First-principles data

When an O atom (neighbours Ga at 1.85 Å (which has 4 O), Ga at 1.95 Å (4 O), In at 2.19 Å (6 O), Zn at 2.29 Å (4 O)) in a-InGaZnO (In:Ga:Zn = 2:1:1) (quenched, defect-free, sample ID 8, 1 eV broadening applied, energy calibrant: measured ZnO peak) is calculated with LAK with a full core hole on r2SCAN geometries (remark: such values missed their lab check; a learned potential made the glass), the onset of the O K-edge absorption (where the cross-section reaches 0.25 Mb) is 532.57 eV, the centroid of the O K-edge absorption (over 528 to 548 eV) is 538.62 eV, the peak energy of the O K-edge absorption (1st of 2 peaks) is 534.2 eV and the peak energy of the O K-edge absorption (2nd of 2 peaks) is 540.0 eV. We ran r2SCAN with a full core hole on an O atom (neighbours Zn at 1.98 Å (which has 5 O), Zn at 1.99 Å (4 O), Zn at 2.04 Å (4 O), In at 2.05 Å (5 O)) in amorphous InGaZnO4 of low density (5.53 g/cm³) (defect-free, quenched sample 8, 1 eV broadening, energy scale calibrated to ZnO's measured peak) (remark: such values missed their lab check; a learned potential made the glass) and found that its onset of the O K-edge absorption (where the cross-section reaches 0.25 Mb) is 531.45 eV, its centroid of the O K-edge absorption (over 528 to 548 eV) is 538.53 eV, its peak energy of the O K-edge absorption (1st of 4 peaks) is 535.0 eV, its peak energy of the O K-edge absorption (2nd of 4 peaks) is 536.7 eV, its peak energy of the O K-edge absorption (3rd of 4 peaks) is 538.5 eV and its peak energy of the O K-edge absorption (4th of 4 peaks) is 544.5 eV. When an O atom (neighbours Ga at 1.80 Å (which has 4 O), Ga at 1.83 Å (4 O), In at 2.22 Å (4 O); 3.0 Å from the defect) at an O vacancy (charge 0; the missing O was bonded to 1 In and 3 Ga; nearest metals In at 1.8 Å, Ga at 1.9 Å, Ga at 2.3 Å, Ga at 2.3 Å and Ga at 3.2 Å) in In-Ga-O in the amorphous phase (In:Ga at. ratio 1:2) (broadening of 1 eV, energy axis shifted so the ZnO peak matches experiment) is calculated with r2SCAN with a full core hole (remark: such values missed their lab check; a learned potential made the glass), the onset of the O K-edge absorption (where the cross-section reaches 0.25 Mb) is 532.20 eV, the centroid of the O K-edge absorption (over 528 to 548 eV) is 539.02 eV, the peak energy of the O K-edge absorption (1st of 4 peaks) is 534.3 eV, the peak energy of the O K-edge absorption (2nd of 4 peaks) is 536.7 eV, the peak energy of the O K-edge absorption (3rd of 4 peaks) is 541.1 eV and the peak energy of the O K-edge absorption (4th of 4 peaks) is 546.6 eV. We ran LAK with a full core hole on r2SCAN geometries on an O atom (neighbours Ga at 1.89 Å (which has 4 O), Ga at 1.93 Å (4 O), Ga at 2.07 Å (4 O); 3.15 Å from the defect) at an O vacancy (charge +2; the missing O was bonded to 2 Ga and 2 Zn; nearest metals Ga at 2.2 Å, Ga at 2.4 Å, Zn at 2.5 Å, Zn at 2.8 Å and Ga at 3.4 Å) in Ga-Zn-O in the amorphous phase (Ga:Zn at. ratio 5:1) (broadening of 1 eV, energy axis shifted so the ZnO peak matches experiment) (remark: such values missed their lab check; a learned potential made the glass) and found that its onset of the O K-edge absorption (where the cross-section reaches 0.25 Mb) is 532.27 eV, its centroid of the O K-edge absorption (over 528 to 548 eV) is 538.19 eV, its peak energy of the O K-edge absorption (1st of 3 peaks) is 533.2 eV, its peak energy of the O K-edge absorption (2nd of 3 peaks) is 534.8 eV and its peak energy of the O K-edge absorption (3rd of 3 peaks) is 538.1 eV. When an O atom (neighbours Zn at 1.95 Å (which has 4 O), In at 2.07 Å (5 O), In at 2.14 Å (6 O), In at 2.25 Å (5 O); 2.55 Å from the defect) at an O vacancy (charge 0; the missing O was bonded to 3 In and 1 Zn; nearest metals Zn at 1.6 Å, In at 2.0 Å, In at 2.0 Å, In at 2.9 Å and In at 3.1 Å) in In-Zn-O in the amorphous phase (In:Zn at. ratio 1:1) (broadening of 1 eV, energy axis shifted so the ZnO peak matches experiment) is calculated with r2SCAN with half a core hole (remark: such values missed their lab check; a learned potential made the glass), the onset of the O K-edge absorption (where the cross-section reaches 0.25 Mb) is 531.35 eV, the centroid of the O K-edge absorption (over 528 to 548 eV) is 538.87 eV, the peak energy of the O K-edge absorption (1st of 4 peaks) is 534.8 eV, the peak energy of the O K-edge absorption (2nd of 4 peaks) is 537.2 eV, the peak energy of the O K-edge absorption (3rd of 4 peaks) is 542.3 eV and the peak energy of the O K-edge absorption (4th of 4 peaks) is 546.8 eV. When an O atom (neighbours Ga at 1.84 Å (which has 4 O), Ga at 1.85 Å (4 O), Ga at 2.01 Å (5 O)) in Ga-Zn-O in the amorphous phase (Ga:Zn at. ratio 1:1) (quenched, defect-free, sample ID 2, 1 eV broadening applied, energy calibrant: measured ZnO peak) is calculated with r2SCAN with a full core hole (remark: such values missed their lab check; a learned potential made the glass), the onset of the O K-edge absorption (where the cross-section reaches 0.25 Mb) is 533.11 eV, the centroid of the O K-edge absorption (over 528 to 548 eV) is 538.83 eV and the peak energy of the O K-edge absorption (the only peak) is 534.9 eV. When an O atom (neighbours Zn at 1.97 Å (which has 4 O), Zn at 2.00 Å (5 O), Ga at 2.06 Å (5 O), In at 2.25 Å (5 O)) in a-InGaZnO (In:Ga:Zn = 1:4:1) (lower-energy rearrangement of defect-free quenched sample 6, with a broadening of 1 eV, photon energies calibrated to the peak measured for ZnO) is calculated with LAK with a full core hole on r2SCAN geometries (remark: such values missed their lab check; a learned potential made the glass), the onset of the O K-edge absorption (where the cross-section reaches 0.25 Mb) is 532.20 eV, the centroid of the O K-edge absorption (over 528 to 548 eV) is 538.40 eV, the peak energy of the O K-edge absorption (1st of 2 peaks) is 534.0 eV and the peak energy of the O K-edge absorption (2nd of 2 peaks) is 537.6 eV. When an O atom (neighbours Ga at 1.78 Å (which has 4 O), In at 2.04 Å (5 O), In at 2.13 Å (5 O)) in a-InGaZnO (In:Ga:Zn = 1:3:2) (quenched, defect-free, sample ID 8, 1 eV broadening applied, energy calibrant: measured ZnO peak) is calculated with r2SCAN with half a core hole (remark: such values missed their lab check; a learned potential made the glass), the onset of the O K-edge absorption (where the cross-section reaches 0.25 Mb) is 531.97 eV, the centroid of the O K-edge absorption (over 528 to 548 eV) is 539.19 eV, the peak energy of the O K-edge absorption (1st of 2 peaks) is 534.4 eV and the peak energy of the O K-edge absorption (2nd of 2 peaks) is 538.2 eV. When an O atom (of a hydroxyl; neighbours Zn at 1.99 Å (which has 4 O), Zn at 2.07 Å (4 O), In at 2.17 Å (5 O); H at 1.022 Å; 1.02 Å from the defect) at interstitial H (charge +1; as a hydroxyl; nearest metals Zn at 2.4 Å, Zn at 2.5 Å, Zn at 2.5 Å, Zn at 2.6 Å and In at 2.7 Å) in In-Zn-O in the amorphous phase (In:Zn at. ratio 1:5) (broadening of 1 eV, energy axis shifted so the ZnO peak matches experiment) is calculated with r2SCAN with a full core hole (remark: such values missed their lab check; a learned potential made the glass), the onset of the O K-edge absorption (where the cross-section reaches 0.25 Mb) is 533.10 eV, the centroid of the O K-edge absorption (over 528 to 548 eV) is 539.81 eV, the peak energy of the O K-edge absorption (1st of 3 peaks) is 535.1 eV, the peak energy of the O K-edge absorption (2nd of 3 peaks) is 539.6 eV and the peak energy of the O K-edge absorption (3rd of 3 peaks) is 545.1 eV. We ran r2SCAN with half a core hole on a hydroxyl's O at interstitial H (charge +1) in a-InGaZnO (In:Ga:Zn = 2:1:3) (remark: such values missed their lab check; a learned potential made the glass; some sites include a lasting rearrangement of the glass) and found that its onset of the O K-edge absorption (where the cross-section reaches 0.25 Mb, with 1 eV broadening, calibrated to ZnO's measured peak, mean over 29 sites) is 533.48 eV, its onset of the O K-edge absorption (where the cross-section reaches 0.25 Mb, with 1 eV broadening, calibrated to ZnO's measured peak, lowest of 29 sites) is 532.51 eV, its onset of the O K-edge absorption (where the cross-section reaches 0.25 Mb, with 1 eV broadening, calibrated to ZnO's measured peak, highest of 29 sites) is 534.53 eV, its scatter (1σ) of the onset of the O K-edge absorption (over 29 sites) is 0.50 eV, its onset of the O K-edge absorption (where the cross-section reaches 0.25 Mb, with 1 eV broadening, calibrated to ZnO's measured peak, mean over the 8 sites where it's bonded to 2 In and 1 Zn) is 533.17 eV and its onset of the O K-edge absorption (where the cross-section reaches 0.25 Mb, with 1 eV broadening, calibrated to ZnO's measured peak, mean over the 3 sites where it's bonded to 3 In) is 533.19 eV. We ran LAK with a full core hole on r2SCAN geometries on an O atom (neighbours Ga at 1.92 Å (which has 5 O), Zn at 1.96 Å (4 O), Zn at 2.08 Å (4 O), In at 2.11 Å (6 O)) in a-InGaZnO (In:Ga:Zn = 1:2:1) (lower-energy rearrangement of defect-free quenched sample 8, with a broadening of 1 eV, photon energies calibrated to the peak measured for ZnO) (remark: such values missed their lab check; a learned potential made the glass) and found that its onset of the O K-edge absorption (where the cross-section reaches 0.25 Mb) is 532.36 eV, its centroid of the O K-edge absorption (over 528 to 548 eV) is 538.93 eV, its peak energy of the O K-edge absorption (1st of 3 peaks) is 534.4 eV, its peak energy of the O K-edge absorption (2nd of 3 peaks) is 540.3 eV and its peak energy of the O K-edge absorption (3rd of 3 peaks) is 546.6 eV. We ran r2SCAN with half a core hole on an O atom (neighbours Zn at 1.96 Å (which has 4 O), Zn at 1.99 Å (4 O), In at 2.20 Å (5 O), In at 2.26 Å (6 O)) in In-Zn-O in the amorphous phase (In:Zn at. ratio 1:2) (quenched, defect-free, sample ID 2, 1 eV broadening applied, energy calibrant: measured ZnO peak) (remark: such values missed their lab check; a learned potential made the glass) and found that its onset of the O K-edge absorption (where the cross-section reaches 0.25 Mb) is 531.55 eV, its centroid of the O K-edge absorption (over 528 to 548 eV) is 538.39 eV, its peak energy of the O K-edge absorption (1st of 4 peaks) is 533.5 eV, its peak energy of the O K-edge absorption (2nd of 4 peaks) is 535.4 eV, its peak energy of the O K-edge absorption (3rd of 4 peaks) is 540.5 eV and its peak energy of the O K-edge absorption (4th of 4 peaks) is 543.4 eV. When an O atom (neighbours Ga at 1.93 Å (which has 4 O), In at 2.22 Å (6 O), Zn at 2.22 Å (4 O), In at 2.34 Å (6 O); 3.91 Å from the defect) at an O vacancy (charge +2; the missing O was bonded to 1 In and 2 Ga; nearest metals In at 1.9 Å, Ga at 2.5 Å, Ga at 2.6 Å, Ga at 3.0 Å and Ga at 3.3 Å) in a-InGaZnO (In:Ga:Zn = 2:3:1) (broadening of 1 eV, energy axis shifted so the ZnO peak matches experiment) is calculated with LAK with a full core hole on r2SCAN geometries (remark: such values missed their lab check; a learned potential made the glass), the onset of the O K-edge absorption (where the cross-section reaches 0.25 Mb) is 532.03 eV, the centroid of the O K-edge absorption (over 528 to 548 eV) is 537.71 eV and the peak energy of the O K-edge absorption (the only peak) is 533.4 eV. When the mean spectrum of 56 random O atoms in amorphous In-Zn oxide (In:Zn = 5:1) (defect-free, 1 eV broadening, energy scale calibrated to ZnO's measured peak) is calculated with r2SCAN with a full core hole (remark: such values missed their lab check; a learned potential made the glass), the onset of the O K-edge absorption (where the cross-section reaches 0.25 Mb) is 531.43 eV, the centroid of the O K-edge absorption (over 528 to 548 eV) is 538.28 eV, the peak energy of the O K-edge absorption (1st of 2 peaks) is 533.3 eV and the peak energy of the O K-edge absorption (2nd of 2 peaks) is 537.9 eV. We ran LAK with a full core hole on r2SCAN geometries on an O atom (of a hydroxyl; neighbours Zn at 1.94 Å (which has 4 O), In at 2.06 Å (5 O); H at 0.987 Å; 0.99 Å from the defect) at interstitial H (charge +1; as a hydroxyl; nearest metals Zn at 2.5 Å, In at 2.7 Å, Zn at 2.7 Å, In at 2.8 Å and In at 3.5 Å) in a-InGaZnO (In:Ga:Zn = 2:1:2) (broadening of 1 eV, energy axis shifted so the ZnO peak matches experiment) (remark: such values missed their lab check; a learned potential made the glass; includes a lasting rearrangement of the glass) and found that its onset of the O K-edge absorption (where the cross-section reaches 0.25 Mb) is 533.32 eV, its centroid of the O K-edge absorption (over 528 to 548 eV) is 539.36 eV and its peak energy of the O K-edge absorption (the only peak) is 539.0 eV. We ran LAK with a full core hole on r2SCAN geometries on an O atom (neighbours Zn at 1.87 Å (which has 4 O), Zn at 1.92 Å (5 O), Zn at 1.92 Å (4 O), Zn at 2.08 Å (5 O)) in Ga-Zn-O in the amorphous phase (Ga:Zn at. ratio 1:5) (quenched, defect-free, sample ID 4, 1 eV broadening applied, energy calibrant: measured ZnO peak) (remark: such values missed their lab check; a learned potential made the glass) and found that its onset of the O K-edge absorption (where the cross-section reaches 0.25 Mb) is 532.12 eV, its centroid of the O K-edge absorption (over 528 to 548 eV) is 538.84 eV, its peak energy of the O K-edge absorption (1st of 4 peaks) is 534.8 eV, its peak energy of the O K-edge absorption (2nd of 4 peaks) is 536.9 eV, its peak energy of the O K-edge absorption (3rd of 4 peaks) is 541.3 eV and its peak energy of the O K-edge absorption (4th of 4 peaks) is 544.0 eV.